{"compound": "NaFeO2", "space_group": "I-42d", "method": "r²SCAN+U", "in-plane strain for the best simple symmetry-conserving match to the nickel (001) substrate [%]": 3.4}
{"compound": "Mn4PCl5", "space_group": "I4_1/amd", "method": "r²SCAN+U", "in-plane strain for the best simple symmetry-conserving match to the nickel (001) substrate [%]": 5.1}
{"compound": "Mn2OCl4", "space_group": "I4_1/amd", "method": "r²SCAN+U", "in-plane strain for the best simple symmetry-conserving match to the nickel (001) substrate [%]": 0.1}
{"compound": "KMnCl3", "space_group": "Pm-3m", "method": "r²SCAN+U", "in-plane strain for the best simple symmetry-conserving match to the nickel (001) substrate [%]": 2.1}